Simulation summary

Q: What does rev-vdW-DF2//r2SCAN+rVV10 give for the reaction O-[C4H12NSi]* + Hf(NMe2)4 → O-Hf(NMe2)3* + [C4H12NSi]NMe2 (Hf(NMe2)4 = tetrakis(dimethylamido)hafnium) at a full inhibitor layer of bis(dimethylamino)dimethylsilane (bound by SiMe2(NMe2)2 + H* → SiC4H12N* + C2H7N; 2.0 per nm²) on amorphous MoO3 with 4.1 × 10¹⁴ OH/cm² (model of Mo native oxide) (surface cell area 1.46 nm²) (remark: not checked against measurements; a structure isn't fully relaxed; one patch of a glass that a learned potential made)?
A: The energy of the adsorbed products relative to the separated reactants is -1.13 eV.

Task: estimate the rev-vdW-DF2//r2SCAN+rVV10 result for the reaction [C6H5O]* + Hf(NMe2)4 → NMe2* + [C6H5O]Hf(NMe2)3* (Hf(NMe2)4 = tetrakis(dimethylamido)hafnium) at a full inhibitor layer of phenol (bound by phenol → C6H5O* + ½ H2; 2.5 per nm²) on bare Ru(0001) (1.57 nm² cell) (remark: not checked against measurements).
Answer: energy of the adsorbed products relative to the separated reactants -0.24 eV

Task: estimate the r2SCAN+rVV10 result for the reaction O-H* + MoCl5 → O-MoCl4* + HCl at a full inhibitor layer of trimethoxy(propyl)silane (bound by Si(nPr)(OMe)3 + H* → SiC5H13O2* + CH4O; 2.5 per nm²) on amorphous HfO2 with 6.7 OH/nm² (surface cell area 1.19 nm²) (remark: not checked against measurements; one patch of a glass that a learned potential made; other bonds change too).
Answer: reaction energy to the fully separated products, referenced to the separated reactants 1.15 eV

Q: What does rev-vdW-DF2//r2SCAN+rVV10 give for the reaction Ge-H* + GeCl4 → Ge-GeCl3* + HCl on Si0.5Ge0.5(100)-(2×1), with one H on each dimer atom (1.22 nm² cell) (remark: not checked against measurements; one random arrangement of the alloy)?
A: The reaction energy to the fully separated products, referenced to the separated reactants is -0.52 eV.